{"formula": "initially bare Si(100), with buckled dimers (p(2×2)), then modified (added F: 1.7 per nm²)", "case": "recoil ejection of F from the surface, kick along the outward normal to the F atom, which has 1 F-Si bond to the surface and is outermost, 1.18 nm² cell at 0 K", "xc": "PBEsol on r2SCAN geometries", "remark": "the same calculation in r2SCAN missed its lab check on differences between elements' cohesive energies", "frozen-atom removal energy (to take neutral F far away with every atom frozen) [eV]": 6.08}